First-principles data

With DFT (r2SCAN), we obtain for Br₃FrMn(101̄0) surface in P6₃/mmc (thickness t = 6.6 Å) (remark: not the ground state) a conduction band minimum below the vacuum level of 2.6 eV.

With DFT (PBEsol), we obtain for the (100) surface of HgZn2SSe2 in I-4m2 (4.0 Å film) a conduction band minimum below the vacuum level of 3.7 eV.

Calculations on ordered Cd₀.₂Hg₀.₂Zn₀.₆Te(112̄0) surface in R3m (thickness t = 6.6 Å) with HISS yield a conduction band minimum below the vacuum level of 3.5 eV.

With HISS, we obtain for KRbSe₅(010) surface in Cm (thickness t = 21.0 Å) (remark: doubtful: the cells may differ in a second way, such as a distortion that only some of them made, so their differences needn't come from the stated change) a conduction band minimum below the vacuum level of 3.0 eV.

Calculations on Cd₃SeTe₂(010) surface in Cc (thickness t = 6.7 Å) with hybrid DFT (HSE06) yield a conduction band minimum below the vacuum level of 3.6 eV.

Calculations on MgPbSSe(112̄0) surface in P6̄m2 (thickness t = 10.0 Å) with DFT (r2SCAN) yield a conduction band minimum below the vacuum level of 3.9 eV.

Calculations on a sheet of Hf4S4Te3Se with rev-vdW-DF2 yield a conduction band minimum below the vacuum level of 5.0 eV.

With hybrid DFT (HSE06), we obtain for BrO₄Tl(001) surface in Pnma (thickness t = 11.4 Å) a conduction band minimum below the vacuum level of 3.6 eV.

With r²SCAN+D3(BJ)-ATM, we obtain for NaSSeY(112̄0) surface in R3m (thickness t = 4.0 Å) a conduction band minimum below the vacuum level of 2.4 eV.

Calculations on AuI₂Rb₃(100) surface in I4/mmm (thickness t = 10.2 Å) with DFT (PBEsol) yield a conduction band minimum below the vacuum level of 2.1 eV.

With vdW-DF3-opt1, we obtain for ordered Sr₀.₅Ca₀.₅O₂(010) surface in C2/m (thickness t = 7.1 Å) a conduction band minimum below the vacuum level of 1.8 eV.

With hybrid DFT (HSE06), we obtain for Br₄HgPb₂(110) surface in C2/m (thickness t = 8.4 Å) a conduction band minimum below the vacuum level of 3.1 eV.

With HSEsol, we obtain for In replacing Hf (In_Hf) in a sheet of BrHHfS (1/9 substitution) (remark: doubtful) a conduction band minimum below the vacuum level of 6.7 eV.

Calculations on a sheet of ScClI2 in C2/m (2 layers) with rVV10 yield a conduction band minimum below the vacuum level of 4.3 eV.

With BEEF-vdW, we obtain for Cu₂GeMgSe₄(100) surface in I4̄2m (thickness t = 11.4 Å) a conduction band minimum below the vacuum level of 5.2 eV.

Calculations on a neutral S vacancy (site 4 of 4) in a sheet of Hf3PtS8 (36-atom cell) with DFT (PBEsol) (remark: doubtful) yield a conduction band minimum below the vacuum level of 5.0 eV.